Computed values

1. outward B diffusion at the Al-terminated (110) surface of γ-TiAl, indices of the four-atom cell, 1.5 B atoms/nm², from its most stable site 2.15 to 5 Å deep to that up to 2.15 Å deep: BEEF-vdW + harmonic transition-state theory on rescaled rev-vdW-DF2 geometries and vibrations (remark: not checked against measurements; a whole plane shifted sideways, so it may depend on the slab's size) log10 of the rate constant in s⁻¹ (200 °C) -7.7, log10 of the rate constant in s⁻¹ (300 °C) -4.0, log10 of the rate constant in s⁻¹ (400 °C) -1.4